With r²SCAN, we obtain for Ca2In9Sn (space group P4/mmm) a states at Fermi level with spin-orbit coupling of 0.40 per eV per atom.